{"compound": "SiO2/Ge(001)", "system": "model's only Ge atom bonded to two Ge, one O and one Si in the Ge in a stack", "method": "PBEsol on HSE06 geometries", "remark": "atoms' shifts narrowly missed their lab check; one small model of the interface", "initial-state Ge 2p binding-energy shift (relative to the mean line inside the Ge) [eV]": -0.09}